Simulation summary

BN (space group F-43m), Mg on B's site, charge -1, no free-carrier scattering, 1e20 defects/cm³ by HSE06 (partly with r²SCAN force constants) + T-matrix and Boltzmann transport (remark: the same calculation in r2SCAN missed its lab check on dopants that give free carriers; the defect's scattering is probably a little low) -> average inverse relaxation time for phonon-defect scattering at 3 THz 0.21 ns⁻¹, average inverse relaxation time for phonon-defect scattering at 4 THz 0.77 ns⁻¹, average inverse relaxation time for phonon-defect scattering at 6 THz 7.1 ns⁻¹, average inverse relaxation time for phonon-defect scattering at 8 THz 94 ns⁻¹, average inverse relaxation time for phonon-defect scattering at 12 THz 150 ns⁻¹, average inverse relaxation time for phonon-defect scattering at 16 THz 110 ns⁻¹
4H-silicon carbide, Cu-for-C substitution, 4H, C(k) site, q = +3, off-center Cu, no phonon-carrier scattering, n_def = 1×10²⁰ cm⁻³ by r²SCAN + T-matrix and Boltzmann transport (remark: this method missed its lab check on dopants that give free carriers; the defect's scattering is probably a little low) -> average inverse relaxation time for phonon-defect scattering at 2 THz 1.4 ns⁻¹, average inverse relaxation time for phonon-defect scattering at 3 THz 230 ns⁻¹, average inverse relaxation time for phonon-defect scattering at 4 THz 230 ns⁻¹, average inverse relaxation time for phonon-defect scattering at 6 THz 52 ns⁻¹, average inverse relaxation time for phonon-defect scattering at 8 THz 140 ns⁻¹, average inverse relaxation time for phonon-defect scattering at 12 THz 170 ns⁻¹
bixbyite In2O3 (space group Ia-3), Cl on O's site, charge +1, no free-carrier scattering, 1e20 defects/cm³ by PBEsol (partly with r²SCAN force constants) + T-matrix and Boltzmann transport (remark: the same calculation in r2SCAN missed its lab check on dopants that give free carriers; the defect's scattering is probably a little low) -> average inverse relaxation time for phonon-defect scattering at 0.5 THz 0.021 ns⁻¹, average inverse relaxation time for phonon-defect scattering at 1 THz 0.36 ns⁻¹, average inverse relaxation time for phonon-defect scattering at 1.5 THz 2.6 ns⁻¹, average inverse relaxation time for phonon-defect scattering at 2 THz 21 ns⁻¹, average inverse relaxation time for phonon-defect scattering at 3 THz 47 ns⁻¹, average inverse relaxation time for phonon-defect scattering at 4 THz 45 ns⁻¹
alpha-beryllia, Si-for-Be substitution, defect conc. 1E20/cm³, charge 0 by HSE06 (partly with r²SCAN force constants) + T-matrix and Boltzmann transport (remark: the same calculation in r2SCAN missed its lab check) -> average inverse relaxation time for phonon-defect scattering at 3 THz 68 ns⁻¹, average inverse relaxation time for phonon-defect scattering at 4 THz 83 ns⁻¹, average inverse relaxation time for phonon-defect scattering at 6 THz 210 ns⁻¹, average inverse relaxation time for phonon-defect scattering at 8 THz 170 ns⁻¹, average inverse relaxation time for phonon-defect scattering at 12 THz 140 ns⁻¹, average inverse relaxation time for phonon-defect scattering at 16 THz 150 ns⁻¹